DFT results

compound & case & method & remark & result \\
\hline
H-terminated Si(001)-(2×1) & reaction Ge2H6(g) + H* → GeH3* + GeH4(g) (exchange with a surface group; the molecule's Ge atom gives one of its own H atoms to the leaving group, and takes the surface's) at a surface Si atom, periodic surface cell, 2.36 nm² & rev-vdW-DF2//r2SCAN+rVV10 & not checked against measurements; a lower path may exist & activation barrier (from the adsorbed state) 1.66 eV; transition-state energy (relative to the separated reactants) 1.32 eV; reverse barrier (from the adsorbed products) 1.63 eV; overall barrier (largest rise from any state to a later one, desorption included) 1.66 eV \\
α-cristobalite SiO$_{2}$(101) with 4.9 single Si-OH groups per nm² & reaction O-GaEt2* + NH3 → O-GaEt(NH2)* + C2H6 (co-reactant's ligand exchange; following O-H* + GaEt3 → O-GaEt2* + C2H6; the grafted Ga is bonded to one O and one OH of the surface), periodic surface cell, 1.63 nm² & rev-vdW-DF2//r2SCAN+rVV10 & r2SCAN+rVV10 missed its lab check on barriers & activation barrier (from the adsorbed state) 1.14 eV; transition-state energy (relative to the separated reactants) 0.22 eV; reverse barrier (from the adsorbed products) 0.86 eV \\
Cl-covered Si(001)-2×1 & reaction SiH4(g) + Cl* → H* + SiH3Cl(g) (exchange with a surface group; the two bonds swap partners) at a surface Ge atom next to Ge, 2.36 nm² cell & RPBE//r2SCAN+rVV10 & not checked against measurements; a higher saddle may lie on the way; other bonds change too; the saddle covers only a later part of the step & activation barrier (from the adsorbed state) 2.00 eV; transition-state energy (relative to the separated reactants) 2.07 eV; reverse barrier (from the adsorbed products) 1.38 eV \\
amorphous HfO$_{2}$ with 6.7 OH per 100 Å² of surface & reaction C3H7Cl2Si* + H2O → C3H8Cl2OSi + H* at a full inhibitor layer of trichloro(propyl)silane (bound by Si(nPr)Cl3 + H* → SiC3H7Cl2* + HCl; 2.5 per nm²), simulation cell cross-section 1.19 nm² & ωB97M-V//r2SCAN+rVV10 & r2SCAN+rVV10 missed its lab check on layers' densities and losses; a higher saddle may lie on the way; a lower path may exist; one patch of a glass that a learned potential made; other bonds change too & activation barrier (from the adsorbed state) 1.69 eV; transition-state energy (relative to the separated reactants) 0.88 eV \\